DFT results

1. ZrTiS2Se2 [Cm]: r2SCAN+D3(BJ) volumetric mass density 4.419 g/cm³, average nearest-neighbor distance 2.500 Å, unit cell dimension a 24.87 Å, length of lattice vector b 3.609 Å, c 6.248 Å, cell angle beta (conventional cell) 104.5 degrees
2. In7AlP4As4 [Pm]: LDA (remark: doubtful: it includes the strain energy of another functional's geometry) formation energy -0.23 eV/atom
3. Fe3GeTe2 [P63/mmc], two-dimensional (2D) nanosheet, 1L nanosheet: r2SCAN+rVV10 computed band-gap energy 0.00 eV
4. CaMg2PBi [P3m1], (11-20) surface, 4.5 Å film: HISS computed smallest valence-to-conduction band gap at the same k-point 2.003 eV
5. AuCu3 [Pmmm]: GGA-PBEsol B0 169 GPa; vs lab value: AuCu3 (phase not stated): bulk modulus 151.8 GPa (300 K, cubic, from single-crystal elastic constants)
6. InGa4P5(11-20) [R3m], film 3.9 angstroms in thickness: HSE electron affinity χ 3.45 eV
7. Li2MgCdAs2 [P-4m2]: GGA-PBEsol unit cell dimension a 4.384 Å, c 6.184 Å, volumetric mass density 4.198 g/cm³, average nearest-neighbor distance 2.674 Å, average nearest-neighbor distance around Mg (CN = 4) 2.658 Å
8. Sr2RuAlO6 [Fm-3m], neutral vacancy on the Al sublattice (V_Al), supercell size: 40 atoms: LDA (remark: not the ground state; doubtful) total spin moment ms of the cell 4.984 Bohr magnetons, largest atomic spin magnetic moment 0.727 Bohr magnetons
9. TaNb2Mo2Si10 [Fmmm], neutral vacancy on the Si sublattice (V_Si) (next to 2 Mo, 5 Si and 3 Ta), supercell size: 45 atoms, reference: pure elements: HSE (remark: doubtful: it includes the strain energy of another functional's geometry) formation energy E_f 3.48 eV
10. Ba2ZnBi2 [Cmc21], (100) surface, 9.7 Å film: LDA ionization potential 3.69 eV
11. Ba2MgSbO6 [Fm-3m], Si substituting for Sb (Si_Sb), 1 of 4 replaced: GGA-PBEsol (remark: doubtful: the average over energy may be far from the value at the Fermi level itself, and can even change the other way) density of states within about 0.4 eV of the Fermi energy 0.615 states/eV per atom
12. MgCN2 [R-3m], Mo substituting for Mg (Mo_Mg), 1 of 13 replaced: HSE computed widest DOS gap near the Fermi level EF 1.510 eV, computed energy separation between the highest filled and lowest empty states 1.297 eV, total spin moment ms of the cell 2 Bohr magnetons, largest atomic spin magnetic moment 1.704 Bohr magnetons